## FeCo₄Ni₇ in P4/mmm
DFT (r2SCAN) results
volume per atom: 10.7 Å3/atom

## LaNiSn₂ in Cmcm
r2SCAN+rVV10 results
crystal elongation from the Wulff construction: 1.17
Wulff shape flatness: 1.003
dominant facet family's share of the equilibrium crystal shape (ECS) area: 43 %
area-averaged γ of the equilibrium crystal shape (ECS): 1.14 J m-2
5 nm particle formation energy: -0.521 eV per atom
Wulff crystal sphericity: 0.95

## BiBe₂₆Se₂₇ in F4̄3m
DFT (r2SCAN) results
enthalpy of formation: -0.84 eV per atom

## MgCd7Ga8P8S8 in P1
r2SCANh results
magnetic moment: 0.00 Bohr magnetons per atom

## CuInSnS₄ in Imma
DFT (r2SCAN) results
electronic part of the relative permittivity at the r²SCAN level: 8.92

## KYRuH₆ in F4̄3m, point defect Ba_K
a hydrogen-like model (on r2SCAN's band mass) results
remark: a hydrogen-like estimate
HSE06 depth of the defect's deepest level from the nearer band edge: 0.04 eV
E_C − E_D of the dopant (HSE06): 0.04 eV

## MgIn₂GeN₄ in Pc
DD-RSH-CAM with spin-orbit coupling results
computed DD-RSH-CAM direct–fundamental gap difference E_g,dir − E_g: 0.00 eV

## SrNi₂Ge₂(001) surface in I4/mmm
RPA, on RPBE's structures results
RPA adsorption energy of H: -0.19 eV
ΔE_ads of CO at the RPA level: -0.76 eV
E_ads(H) − E_ads(CO) (RPA): 0.57 eV

## Cu₂HgSiSe₃S(001) surface in Cm
DFT (r2SCAN) results
specific surface energy: 0.30 J m-2

## Cu₂Ga₂TeSe₃ in C2
DFT (r2SCAN) results
electronic part of the relative permittivity at the r²SCAN level: 10.14

## LaMgAg(112̄1) surface in P6̄2m
RPBE results
energy of hydrogen adsorption with the revised Perdew–Burke–Ernzerhof (RPBE) functional: -0.731 eV
E_ads of CO (RPBE): -1.38 eV
ΔE_H* − ΔE_CO* from RPBE: 0.65 eV

## Y₃Cu₄Si₄ in Immm
DFT (PBEsol) results
enthalpy of formation: -0.70 eV per atom